Computed values

Task: estimate the DFT-HSE06 result for GaRh2Sc4 (0001) (No. 166) (14.5 Å thick layer).
Answer: calculated energy band gap 0.00 eV

Q: What does HISS give for Ag5Al4 (I4/mmm)?
A: The calculated energy band gap is 0.00 eV.

Q: What does DFT-HSE06 give for a (100) film of GeSbV (approximately 7 Å thick, indexed in the ordered unit cell, with Nb on the outermost V sites)?
A: The calculated energy band gap is 0.00 eV.

Task: estimate the r²SCAN+rVV10 result for Y3Sc3RhPbSi (P-6).
Answer: calculated energy band gap 0.00 eV

Q: What does HISS+SOC give for PdSbSr (No. 187)?
A: The calculated energy band gap is 0.00 eV.

Q: What does BEEF-vdW give for BCa2Rh6 (111) (No. 225) (18.7 Å thick layer)?
A: The calculated energy band gap is 0.00 eV.

Q: What does DFT-HSE06 give for Ca3CdO2S2 (Pmm2)?
A: The calculated energy band gap is 2.53 eV.

Task: estimate the HSE12s result for Fe10MnPt (No. 1).
Answer: calculated energy band gap 0.00 eV

Task: estimate the BLYP result for MgTe3Zn2 (010) (No. 36) (11.4 Å thick layer).
Answer: calculated energy band gap 1.89 eV

Task: estimate the DFT-PBEsol result for monoclinic CoSb2 (No. 14).
Answer: calculated energy band gap 0.00 eV
In experiments on it, the band gap is 0.17 eV (thermal gap).

Task: estimate the DFT-HSE06 result for ordered LiNbSe1.5S0.5 (11-20) (No. 156) (6.9 Å thick layer).
Answer: calculated energy band gap 0.16 eV

Q: What does r²SCAN+rVV10 give for MgPb2S2Se (11-20) (No. 164) (8.1 Å thick layer)?
A: The calculated energy band gap is 1.91 eV.